We ran optB88-vdW//rev-vdW-DF2 on the reaction Al(acac)(CH3)2* → Al(acac)(CH3)* + CH3* on Al/Ru-terminated RuAl(110) (acac: acetylacetonate) (remark: the same calculation in rev-vdW-DF2 missed its lab check) and found that its reaction barrier measured from the adsorbed reactant is 0.05 eV and its Ea,app (from the gas-phase reactant) is -2.23 eV.
We ran rev-vdW-DF2 on the decomposition of surface-bound CHCCHCHCCH₂C to surface-bound CCH₂CCHCHCC and hydrogen adatom on Ir(100) (remark: this method missed its lab check) and found that its reaction barrier measured from the adsorbed reactant is 0.98 eV.
When the reaction Rh(cod)(Cp)* → Rh(cyclo[CH2CH2CHCHCH2CHCHCH])(Cp)* + H* on Rh(211) precovered with 11.2 H per nm² (1.78 nm² cell, cod: 1,5-cyclooctadiene) is calculated with rev-vdW-DF2 (remark: this method missed its lab check on clean surfaces' barriers; an adsorbate's ring lies on the surface, and has nearly left its metal; the barrier may be too high, as the path starts above the reactants' lowest state), the reaction barrier measured from the adsorbed reactant is 0.65 eV.
When the reaction Ru(cymene)(chd)* → Ru(chd)* + cymene* on Ru(10-15) precovered with 0.6 cymene per nm² (1.69 nm² cell, chd: 1,3-cyclohexadiene, cymene: p-cymene) is calculated with rev-vdW-DF2 (remark: this method missed its lab check on clean surfaces' barriers; an adsorbate's ring lies on the surface, and has nearly left its metal; it may split as it lands; the barrier may be far too high, as the path may not begin at the reactant's lowest pose; the search may have missed a lower arrangement of the layer), the reaction barrier measured from the adsorbed reactant is 0.81 eV.
When the reaction Ti(Cp)* → Ti* + (Cp)* on Si/Ti-terminated Ti5Si3(0001) is calculated with optB88-vdW//rev-vdW-DF2 (remark: the same calculation in rev-vdW-DF2 missed its lab check), the reaction barrier measured from the adsorbed reactant is 1.35 eV.
When the elementary step CH₃OH* → CH₃O* + H* on CH₂CHCH₂-covered Mo(321) with 2.7 preadsorbed CH₂CHCH₂ per nm² (simulation cell of 1.11 nm² in the surface plane) is calculated with rev-vdW-DF2 (remark: this method missed its lab check on clean surfaces' barriers), the reaction barrier measured from the adsorbed reactant is 0.18 eV and the transition-state destabilisation relative to the clean surface, both energies referenced to the gas (positive = less stable) is 0.18 eV.
We ran RPBE//rev-vdW-DF2 on the reaction Co(Me-amd)2* → Co(Me-amd)* + Me-amd* on Co/Si-terminated CoSi2(110) (Me-amd: N,N'-dimethylacetamidinate) (remark: DFT didn't follow the whole path) and found that its reaction barrier measured from the adsorbed reactant is 0.63 eV and its Ea,app (from the gas-phase reactant) is 0.12 eV.
When the reaction Al(EtCp)Cl2* → AlCl2* + (EtCp)* on Al/Co-terminated CoAl(110) is calculated with r2SCAN+rVV10//rev-vdW-DF2 (remark: the same calculation in rev-vdW-DF2 missed its lab check; an adsorbate's ring lies on the surface, and has nearly left its metal; the energy of spin polarization is rev-vdW-DF2's; the program warned about an electronic state; the slab's lower magnetic state isn't used), the reaction barrier measured from the adsorbed reactant is 0.69 eV.
When the reaction Ti(N(CH3)2)2Cl2* → Ti(N(CH3)2)2Cl* + Cl* on Al-terminated γ-TiAl(110) precovered with 17.5 Al per nm² (simulation cell of 1.37 nm² in the surface plane) is calculated with rev-vdW-DF2 (remark: this method missed its lab check on clean surfaces' barriers), the reaction barrier measured from the adsorbed reactant is 0.28 eV, the Ea,app (from the gas-phase reactant) is -1.32 eV and the transition-state destabilisation relative to the clean surface, both energies referenced to the gas (positive = less stable) is 0.45 eV.
When the reaction cyclo[C(CH3)N(CH3)SiN(CH3)]* → SiN(C(CH3)(NCH3))(CH3)* on Ni/Si-terminated NiSi(010) (axes b < a < c) is calculated with optB88-vdW//rev-vdW-DF2 (remark: the same calculation in rev-vdW-DF2 missed its lab check), the reaction barrier measured from the adsorbed reactant is 0.16 eV.
When Cl abstraction from adsorbed SiCl₂OC(CH₃)(CHC(CH₃)(O)) to give adsorbed SiClOC(CH₃)(CHC(CH₃)(O)) and adsorbed Cl on the Sc/Si-terminated ScSi(010) surface (axes c < a < b) is calculated with r2SCAN+rVV10//rev-vdW-DF2 (remark: the same calculation in rev-vdW-DF2 missed its lab check), the reaction barrier measured from the adsorbed reactant is 0.16 eV.
When TiI₄* → TiI₃* + I* on Si-terminated C54-TiSi₂(111) with preadsorbed CH₃ at 8.8 nm⁻² (simulation cell of 1.36 nm² in the surface plane) is calculated with RPBE//rev-vdW-DF2 (remark: the surface itself rearranges; the layer rearranges into a higher form than its reference, and a lower one may exist; may include a further rebuilding of the surface; the reactant is unbound in this method, so this means little), the reaction barrier measured from the adsorbed reactant is 2.22 eV.